Computed values

crystal & symmetry & case & method & result \\
\hline
Ti5MnPt6 & Immm & (001) surface, 17.6 Å film & PBEsol & net magnetization 0.17 μB per atom \\
Al$_{6}$Co$_{5}$Cu & Cmmm, orthorhombic & neutral aluminum vacancy (next to 6 Al, 6 Co and 2 Cu), 36-atom cell, from the pure elements & PET-OMat-S (machine-learned potential) & formation energy E$_{f}$ 2.42 eV \\
Ga$_{2}$N$_{8}$Sc$_{5}$Y & Cm, monoclinic & neutral gallium vacancy (5-fold site), 48-atom cell, from the pure elements & r2SCAN+D3(BJ)+SOC & formation energy E$_{f}$ 5.65 eV \\
Al$_{4}$W & Cm, monoclinic & - & optB88-vdW & electronic DOS in a window of about ±0.4 eV centered on the Fermi energy 0.325 states/eV per atom \\